Computed values

brannerite-type CdV₂O₆, Li substitutional on Cd (Li_Cd) | DD-RSH-CAM (remark: further charges may be stable) | charge-state transition level (+/-) referenced to the VBM 1.70 eV | charge-state transition level (+/-) under the CBM 2.98 eV
Ag₂B₂SeS₃(301̄) slab in C2, No. 5, terminated by S over Ag₂B₂SeS | r2SCAN | bulk CBM minus lowest unoccupied surface-state energy 0.66 eV | half the trace of the surface stress tensor (tensile positive) 1.0 N/m
ZrO2 in P21/c, Al migration by the vacancy mechanism, monoclinic, on Zr's site, paired with a vacancy of Zr, charge -5 | HSE06 (remark: The guest and the vacancy have formal charges of one sign, so they may repel, and be kept together only by the definition) | migration energy barrier along the [0 0 1] direction 2.05 eV | highest transition state energy for dopant hopping 1.37 eV
alpha-AlF3 in R-3c, interstitial H | r2SCAN with HSE06 band edges | no-phonon line energy for hole trapping by the defect in charge state 0 6.64 eV | E_rel (h⁺ capture at q = 0) 4.81 eV | emission peak energy for radiative hole capture in charge state 0 1.83 eV | photoluminescence linewidth at 300 K for recombination of a valence-band hole with the defect in charge state 0 1.23 eV
Ba-Ag-Ga compound Ba₄Ag₃Ga in Pmm2, No. 25, (010) surface, terminated by Ba₂AgGa over Ba₂Ag₂ and, on the other side, terminated by Ba₂Ag₂ over Ba₂AgGa | r2SCAN | mean surface energy γ 0.49 J/m² | average of the principal surface stresses (mean of both faces, tension positive) 0.4 N/m
zinc-blende SiGe in F-43m, vacancy of Ge next to a vacancy of Si, an ordered alloy | HSE06 (remark: v_Ge–v_Si can rearrange into a lower defect; shallow levels aren't counted) | most positive stable charge state 1 e | lowest charge at which the defect is stable -3 e
zircon-type ScAsO4 in I41/amd, interstitial H, in the growth that favours it most | r2SCAN with HSE06 band edges (remark: further charges may be stable) | defect formation energy at mid-gap 0.82 eV
Pu-Fe-Al compound Pu₄Fe₃Al₁₆ in P4/mmm, No. 123 | r2SCAN | ΔHf -0.35 eV/atom